Calculated properties

compound, symmetry, functional, remark, formation enthalpy [eV atom⁻¹], measured
SbGaO₃, Pcca, HSE, -, -1.55, -
HfTaNbMo₃, Cmm2, r²SCAN, -, -0.01, -
NbSn₃Se₈, P2/m, LDA, doubtful: it includes the strain energy of another functional's geometry, -0.42, -
Ga2Al2N3Sb, Cmm2, HSE, -, -0.21, -
Hg4SSeTe2, I-42m, MS2, doubtful: it includes the strain energy of another functional's geometry, -0.14, -
Mg₃Y₂La, P4/mmm, rMS-RPBEl, -, -0.11, -
Sr₂HfZrP₄, P2/m, r²SCAN, -, -1.42, -
B4 MgSe, -, MACE-MPA-0+D3(BJ) (machine-learned potential), -, -1.26, "MgSe (NaCl type (B1), Fm-3m): formation enthalpy -272 kJ/mol, or -1.41 eV/atom (298 K)"
K2TaSBr5, I4mm, PET-OMat-S+D3(BJ) (machine-learned potential), -, -1.53, -
Y₂Ir₂Cu, Immm, LDA, doubtful: it includes the strain energy of another functional's geometry, -0.63, -
AlYSn2, I4/mmm, GGA-PBEsol, -, -0.46, -
Si₃Ge₂Sn, P3m1, optB88-vdW, doubtful: it includes the strain energy of another functional's geometry, 0.10, -
BaMnSn, P4/nmm, PET-OMat-S (machine-learned potential), -, -0.25, -
AgTlSe2, R-3m, LDA, -, -0.16, -
Ca2Al3GaTe8, Pm, r²SCAN, -, -0.91, -
TiAg₂, Cmcm, HSE, not the ground state; doubtful: it includes the strain energy of another functional's geometry, 0.07, -